formula	space group	method	lowest optical phonon frequency at Γ (imaginary shown as negative) [1/cm]
BaCdPt	P4/nmm, tetragonal	r²SCAN	56.57